Calculated properties

Task: estimate the PBEsol result for ScTaO4 [P-1] (+1% uniaxial strain along [100]).
Answer: energy relative to the unstrained cell 0.625 meV/atom and uniaxial stress, positive in tension 2.253 GPa

Q: What does PET-MAD-S 1.6 (machine-learned potential) give for Cs2MgH2F2 [I4/mmm] (+3% uniaxial strain along [001], other dimensions held)?
A: The energy relative to the unstrained cell is 1.403 meV/atom and the uniaxial stress, positive in tension is 0.727 GPa.

Task: estimate the MS2 result for trigonal Mg2CaSb2 [No. 164] (+0.75% biaxial strain in the (0001) plane).
Answer: energy relative to the unstrained cell 0.867 meV/atom and mean in-plane stress, positive in tension 0.687 GPa

Q: What does MACE-MPA-0 (machine-learned potential) give for rhombohedral Mn2BiScO6 [No. 146] (+2.4% uniaxial strain along [0001])?
A: The energy relative to the unstrained cell is 3.073 meV/atom and the uniaxial stress, positive in tension is 3.286 GPa.